Calculated properties

HfZn2Ga (space group F222, no. 22) / rMS-RPBEl (remark: doubtful: the cell and its end members may not have kept one structure) / mixing enthalpy with respect to I4/mmm HfGa3 and I4/mmm HfZn3: 86.21 meV/atom